DFT results

compound, space group, functional, remark, electron effective mass [mₑ]
CaFr2H4, I4/mmm, hybrid DFT (HSE06), -, 0.51
Mg2BaAs2O8, R-3, r2SCAN+D4, -, 0.45
HfRb2ClBr5, I4mm, DFT-PBEsol, doubtful, 1.21
InBr2I, P63/mmc, DFT-PBEsol, -, 0.58
ZnY6GeN8, P-42m, DFT (r2SCAN), -, 0.29
ordered Rb0.5Na0.5ZnSb, P-3m1, DFT (r2SCAN), -, 0.08
CsKSeS, P3m1, DFT (r2SCAN), -, 0.45
Ra4TeSeF4, Cmmm, DFT-PBEsol, -, 0.23
cubic perovskite BaSiO3, Pm-3m, hybrid DFT (HSE06), -, 0.26
Cs2La2ZnCdS6, Amm2, DFT (r2SCAN), -, 0.40
Sn3S5Te, P31m, rVV10, -, 0.34
ordered Mg0.2Cd0.2Zn0.6O, R3m, DFT (r2SCAN), -, 0.21
SrP2O6, P-31m, hybrid DFT (HSE06), -, 0.53
ordered In0.5Al0.5P0.25Sb0.5As0.25, Pmm2, r2SCAN+D4, doubtful, 0.15
ordered Cd0.5Hg0.5C2N2Se0.5S1.5, P1, DFT (r2SCAN), -, 1.48
CdCu2SiSe4, I-42m, PBEsol+U+SOC, -, 0.10